Simulation summary

| Compound | Space group | System | Method | Result |
|---|---|---|---|---|
| In₅GaTeSe₅ | Cm, no. 8 | - | SCAN | electron effective mass m* 0.12 mₑ |
| IrCo6Pt | Pmmm | neutral Co vacancy (site 3 of 3), 32-atom cell | PBEsol+DMFT | largest screened d-shell local moment in the paramagnetic phase 1.042 μB; instantaneous d-shell moment (maximum over sites) 1.696 μB |
| intermetallic Rh₂Pd | P3̄m1, no. 164 | Au atom occupying a Pd lattice site (AuPd), substituted fraction x = 1/9 | r²SCAN | substitutional energy 0.18 eV |
| Ti₄C₃O | Cmmm, no. 65 | neutral O vacancy (VO), 32-atom supercell, elemental reference states | GGA-PBEsol | energy of formation 4.90 eV |